## Si-I, Ru interstitial, charge 0, spin 1, about Td symmetry, nucleus: Ru with 10 Si at 2.43 to 2.74 Å, part of the defect and with the most spin
DD-PBE0 on HSE06 geometries results
remark: not checked against measurements
e²Qq/h for ¹⁰¹Ru: 0.00 MHz